Computed values

r²SCAN run on BaPt2Zn3 (space group No. 12) finished: CIELAB lightness = 80, a* value = 3, b* = 6, chroma (C*ab) = 7